| compound | functional | remark | bond dissociation energy at 0 K [eV] |
|---|---|---|---|
| RuI2(CO)3 + CO dissociation channel of the isolated RuI2(CO)4 molecule | B2GP-PLYP-D3(BJ)//ωB97X-D3(BJ) | not checked against measurements | 1.39 |
| the gas-phase dissociation AsOBr3 → AsBr3 + O | CCSD(T)//ωB97X-D3(BJ) | not checked against measurements | 3.15 |
| gas-phase dissociation HfH(NMe2)3 → HfH(NMe2)2 + NMe2 | r2SCAN-D4//ωB97X-D3(BJ) | not checked against measurements | 4.03 |
| reaction ZrHF2(g) → ZrF2(g) + H(g) | r2SCAN-D4//ωB97X-D3(BJ) | not checked against measurements; a ground state's spin is unsure | 3.12 |